Computed values

bare Ni(111), ordered monolayer of the amine C6H7N (R-NH2 → RNH2*, R = phenyl), 3.85 molecules per nm², 2 per cell / rev-vdW-DF2 (remark: this kind of calculation missed its lab check; such tilts were far too large) / mean chain tilt from the substrate normal: 40 degrees
bare GaN(101̄0) surface, ordered monolayer of the carboxylic acid C12H25NO2 (R-COOH → RCOO* + H*, R = 11-aminoundecyl, H* on a surface anion), 2.43 molecules/nm², 2 per cell / rev-vdW-DF2 (remark: this kind of calculation missed its lab check; such tilts were far too large) / mean chain tilt from the substrate normal: 65.5 degrees
adsorbate-free Ti(0001) surface, ordered monolayer of the amine C12H27N (R-NH2 → RNH2*, R = dodecyl), 5.39 molecules/nm², 2 per cell / rev-vdW-DF2 (remark: this kind of calculation missed its lab check; r2SCAN+rVV10's magnetism here may be an artefact; such tilts were far too large; without spin, though the layer may be magnetic) / mean chain tilt from the substrate normal: 25.5 degrees
adsorbate-free Pd(111) surface, ordered monolayer of the phosphonic acid C12H27O3P (R-PO(OH)2 → RPO3H* + ½ H2, R = dodecyl), 4.36 molecules/nm², 2 per cell / rev-vdW-DF2 (remark: this kind of calculation missed its lab check; r2SCAN+rVV10's magnetism here may be an artefact; such tilts were far too large; without spin, though the layer may be magnetic) / mean chain tilt from the substrate normal: 42 degrees
bare rutile GeO2(110), ordered monolayer of the amine C10H6F17N (R-NH2 → RNH2*, R = 1H,1H,2H,2H-perfluorodecyl), 3.74 molecules per nm², 2 per cell / rev-vdW-DF2 (remark: this kind of calculation missed its lab check; sensitive to the slab's thickness; such tilts were far too large) / mean chain tilt from the substrate normal: 21.5 degrees
bare CoSi2(111), ending in a Si-Co-Si trilayer, ordered monolayer of the carboxylic acid C7H6O2 (R-COOH → RCOO* + ½ H2, R = phenyl), 3.28 molecules per nm², 2 per cell / rev-vdW-DF2 (remark: this kind of calculation missed its lab check; such tilts were far too large) / mean chain tilt from the substrate normal: 7 degrees
adsorbate-free Ru(101̄0) surface, ordered monolayer of the amine C12H27N (R-NH2 → RNH2*, R = dodecyl), 3.49 molecules/nm², 2 per cell / rev-vdW-DF2 (remark: this kind of calculation missed its lab check; such tilts were far too large) / mean chain tilt from the substrate normal: 53.5 degrees
adsorbate-free Re(0001) surface, ordered monolayer of the thiol C4H10S (R-SH → RS* + ½ H2, R = butyl), 4.36 molecules/nm², 2 per cell / rev-vdW-DF2 (remark: this kind of calculation missed its lab check; such tilts were far too large) / mean chain tilt from the substrate normal: 41.5 degrees
bare Co(0001), ordered monolayer of the thiol C18H38S (R-SH → RS* + ½ H2, R = octadecyl), 5.44 molecules per nm², 2 per cell / rev-vdW-DF2 (remark: this kind of calculation missed its lab check; such tilts were far too large) / mean chain tilt from the substrate normal: 21 degrees
bare wurtzite ZnO(10-10), ordered monolayer of the thiol C11H22S (R-SH → RS* + H*, R = undec-10-enyl, H* on a surface anion), 4.47 molecules per nm², 3 per cell / rev-vdW-DF2 (remark: this kind of calculation missed its lab check; such tilts were far too large) / mean chain tilt from the substrate normal: 35.3 degrees
adsorbate-free Cu(110) surface, ordered monolayer of the phosphonic acid C8H19O3P (R-PO(OH)2 → RPO3H* + ½ H2, R = octyl), 3.19 molecules/nm², 2 per cell / rev-vdW-DF2 (remark: this kind of calculation missed its lab check; such tilts were far too large) / mean chain tilt from the substrate normal: 56.5 degrees
clean h-La₂O₃(0001) surface, ordered monolayer of the phosphonic acid C6H7O3P (R-PO(OH)2 → RPO3H* + H*, R = phenyl, H* on a surface anion), 2.99 molecules/nm², 2 per cell / rev-vdW-DF2 (remark: this kind of calculation missed its lab check; such tilts were far too large; protons moved, so the layer isn't quite the equation's product; includes a rearrangement of the surface) / mean chain tilt from the substrate normal: 20.5 degrees
adsorbate-free Rh(111) surface, ordered monolayer of the phosphonic acid C6H7O3P (R-PO(OH)2 → RPO3H* + ½ H2, R = phenyl), 4.6 molecules/nm², 2 per cell / rev-vdW-DF2 (remark: this kind of calculation missed its lab check; such tilts were far too large) / mean chain tilt from the substrate normal: 12 degrees
bare rutile TiO2(110), ordered monolayer of the phosphonic acid C6H6F9O3P (R-PO(OH)2 → RPO3H* + H*, R = 1H,1H,2H,2H-perfluorohexyl, H* on a surface anion), 3.49 molecules per nm², 2 per cell / rev-vdW-DF2 (remark: this kind of calculation missed its lab check; sensitive to the slab's thickness; such tilts were far too large; protons moved, so the layer isn't quite the equation's product) / mean chain tilt from the substrate normal: 18 degrees
bare RuO₂(110) surface, ordered monolayer of C6H6O (R-OH → RO* + H*, R = phenyl, H* on a surface anion), 3.4 molecules/nm², 2 per cell / rev-vdW-DF2 (remark: this kind of calculation missed its lab check; r2SCAN+rVV10's magnetism here may be an artefact; such tilts were far too large; without spin, though the layer may be magnetic) / mean chain tilt from the substrate normal: 47 degrees
bare m-ZrO₂(001) surface, ordered monolayer of the thiol C10H5F17S (R-SH → RS* + H*, R = 1H,1H,2H,2H-perfluorodecyl, H* on a surface anion), 2.48 molecules/nm², 2 per cell / rev-vdW-DF2 (remark: this kind of calculation missed its lab check; such tilts were far too large; includes a rearrangement of the surface) / mean chain tilt from the substrate normal: 52.5 degrees
bare ZrN(100), ordered monolayer of the amine C6H7N (R-NH2 → RNH2*, R = phenyl), 4.77 molecules per nm², 2 per cell / rev-vdW-DF2 (remark: this kind of calculation missed its lab check; such tilts were far too large) / mean chain tilt from the substrate normal: 31 degrees
bare RuAl(110) surface, ordered monolayer of the thiol C6H6S (R-SH → RS* + ½ H2, R = phenyl), 3.19 molecules/nm², 2 per cell / rev-vdW-DF2 (remark: this kind of calculation missed its lab check; r2SCAN+rVV10's magnetism here may be an artefact; such tilts were far too large; a ring has leant over, and binds through its carbons) / mean chain tilt from the substrate normal: 64 degrees